At the r²SCAN level, palladium at the coincidence-lattice interface between the (111) face of Cu and the (0001) face of Ti (1 solute per 0.66 nm², 4:3 surface unit cell match, twist angle 30°, Ti strain -0.6% and -0.6%) (remark: not checked against measurements; an idealized interface, with no sites tried inside the Ti; the conductor would break within itself first) shows a free-surface segregation energy of a solute from a substitutional site in bulk Cu to the Cu fracture surface (negative if bound) of -0.17 eV. At the r²SCAN level, tellurium at the coincidence-lattice interface between the (111) face of Cu and the (0001) face of Ru (1 solute per 0.72 nm², 13:12 surface unit cell match, twist angle 16.1°, Ru strain -2.7% and -2.7%) (remark: not checked against measurements; an idealized interface, with no sites tried inside the Ru; the conductor would break within itself first) shows a free-surface segregation energy of a solute from a substitutional site in bulk Cu to the Cu fracture surface (negative if bound) of -2.78 eV.